tetragonal GeO<sub>2</sub>Sn (space group I4mm, no. 107)
functional: DFT-LDA
remark: doubtful: it includes the strain energy of another functional's geometry
energy relative to the P4/nmm order: 3.078 meV/atom

tetragonal BaHfO<sub>6</sub>SrZr (space group P4<sub>2</sub>/mmc, no. 131)
functional: SevenNet-0+D3(BJ) (machine-learned potential)
energy relative to the P4/nmm order: 1.746 meV/atom

tetragonal AuGaTe<sub>2</sub> (space group I4<sub>1</sub>/amd, no. 141)
functional: GGA-PBE
remark: doubtful
energy relative to the P4/nmm order: -0.173 meV/atom

orthorhombic Ag<sub>2</sub>BrI (space group Imma, no. 74)
functional: PBE+D3
energy relative to the P4/nmm order: -3.282 meV/atom

Ca2TeSe (space group P4mm), P4mm order with 33% unlike pairs
functional: HSE
remark: doubtful: it includes the strain energy of another functional's geometry
energy relative to the P4/nmm order: 5.169 meV/atom

YInN2 (space group I4/mmm)
functional: DFT-LDA
remark: doubtful: it includes the strain energy of another functional's geometry
energy relative to the P4/nmm order: 20.84 meV/atom

L10 AuPd
functional: r²SCAN
energy relative to the P4/nmm order: -37.22 meV/atom

Nb2CN (space group Imma)
functional: DFT-LDA
remark: doubtful: it includes the strain energy of another functional's geometry
energy relative to the P4/nmm order: -14.06 meV/atom